According to PBEsol+D3, Rb4K2Au4BrCl (Imm2) has an energy relative to the composition-weighted average of Rb6Au4BrCl and K6Au4BrCl in their I4/mmm forms of 3.236 meV atom⁻¹.